Q: What does transition-state theory on rev-vdW-DF2//r2SCAN+rVV10 give for the reaction Mo(cht)(CO)3 → Mo(cht)(CO)2* + CO* (Mo(cht)(CO)3 = tricarbonyl(cycloheptatriene)molybdenum) at a full inhibitor layer of ethanol (bound by EtOH → C2H5O* + ½ H2; 6.7 per nm²) on clean W(110) (1.48 nm² cell, gas at 10 Pa) (remark: not checked against measurements; a higher saddle may lie on the way; from a constrained structure, not a true saddle; other bonds change too; the inhibitors move aside, over an unknown barrier; the top is only an upper limit; the top may be a constrained point on the way into the layer; with estimated vibrations)?
A: The log10 of the rate constant from the adsorbed state in s⁻¹ at 250 °C is -20.8.

Q: What does transition-state theory on rev-vdW-DF2//r2SCAN+rVV10 give for the reaction [C6H17N2Si]* + CoCp2 → C5H5* + [C6H17N2Si]Co(C5H5)* (CoCp2 = bis(cyclopentadienyl)cobalt) at a full inhibitor layer of bis(dimethylamino)dimethylsilane (bound by SiMe2(NMe2)2 → SiC6H17N2* + ½ H2; 1.9 per nm²) on clean Ru(0001) (1.57 nm² cell, gas at 10 Pa) (remark: not checked against measurements; from a constrained structure, not a true saddle; with estimated vibrations)?
A: The log10 of the rate constant from the adsorbed state in s⁻¹ at 250 °C is -14.0.

Task: estimate the transition-state theory on ωB97M-V//r2SCAN+rVV10 result for the reaction O-H* + ZrCp(NMe2)3 → O-Zr(C5H5)(NMe2)2* + HNMe2 (ZrCp(NMe2)3 = (cyclopentadienyl)tris(dimethylamido)zirconium) at a full inhibitor layer of butanethiol (bound by BuSH + OH* → C4H9S* + H2O; 3.3 per nm²) on OH-terminated amorphous HfO2 (6.7 OH nm⁻²) (1.19 nm² cell, gas at 10 Pa) (remark: not checked against measurements; a surface atom is drawn up, over an unknown barrier; from a constrained structure, not a true saddle; one patch of a glass that a learned potential made; with estimated vibrations).
Answer: log10 of the rate constant from the adsorbed state in s⁻¹ at 250 °C -7.4

Q: What does transition-state theory on rev-vdW-DF2//r2SCAN+rVV10 give for the reaction [C2HN3]H* + RuO4 → [C2HN3]ORuO2(OH)* at a full inhibitor layer of 1,2,4-triazole (bound by triazole → C2H2N3* + ½ H2; 5.4 per nm²) on clean Cu(111) (1.48 nm² cell, gas at 10 Pa) (remark: not checked against measurements; from a constrained structure, not a true saddle; with estimated vibrations)?
A: The log10 of the rate constant from the adsorbed state in s⁻¹ at 250 °C is -0.6.

Q: What does transition-state theory on rev-vdW-DF2//r2SCAN+rVV10 give for the reaction OMe* + RuO4 → RuO4(OMe)* (bound by one of its O in the place of that OMe) on OCH3-functionalized α-cristobalite SiO2(101) (4.9 groups nm⁻²) (1.63 nm² cell, gas at 10 Pa) (remark: this method missed its lab check on sticking probabilities; with estimated vibrations)?
A: The log10 of the rate constant from the adsorbed state in s⁻¹ at 250 °C is -0.2.

Task: estimate the transition-state theory on HSE06-D3(BJ)//r2SCAN+rVV10 result for the reaction N-H* + APTES → N-Si(OEt)2(C3H8N)* + EtOH (APTES = (3-aminopropyl)triethoxysilane) on NH2/NH-terminated amorphous Si3N4 (4.3 NH2/nm², 4.3 NH/nm²) (1.16 nm² cell, gas at 10 Pa) (remark: r2SCAN+rVV10 missed its lab check on sticking probabilities; a higher saddle may lie on the way; an unconfirmed saddle; an upper limit; crowded by its periodic images; from a constrained structure, not a true saddle; its edge-sharing tetrahedra may be unusually reactive; one patch of a glass that a learned potential made; the slab has a lower form; with estimated vibrations).
Answer: log10 of the rate constant from the adsorbed state in s⁻¹ at 250 °C -1.5

Task: estimate the transition-state theory on rev-vdW-DF2//r2SCAN+rVV10 result for the reaction [C11H19O2]* + Ru(tmm)(CO)3 → [C11H19O2]Ru(tmm)(CO)2* + CO (Ru(tmm)(CO)3 = tricarbonyl(trimethylenemethane)ruthenium) at a full inhibitor layer of 2,2,6,6-tetramethyl-3,5-heptanedione (enol) (bound by Hthd → C11H19O2* + ½ H2; 1.7 per nm²) on clean TiN(100) surface (1.78 nm² cell, gas at 10 Pa) (remark: not checked against measurements; from a constrained structure, not a true saddle; with estimated vibrations).
Answer: log10 of the rate constant from the adsorbed state in s⁻¹ at 250 °C -31.9

Task: estimate the transition-state theory on optB88-vdW//r2SCAN+rVV10 result for the reaction O-H* + Mo(PhEt)2 → O-Mo(PhEt)(PhEt·H)* (Mo(PhEt)2 = bis(ethylbenzene)molybdenum) on OH-terminated 4H-SiC(0001) (one OH per surface Si atom) (0.98 nm² cell, gas at 10 Pa) (remark: r2SCAN+rVV10 missed its lab check on sticking probabilities; a lower path may exist; an electron probably moves on adsorption; crowded by its periodic images; on the hexagonally stacked one of this polytype's two terraces; with estimated vibrations).
Answer: log10 of the rate constant from the adsorbed state in s⁻¹ at 250 °C -9.2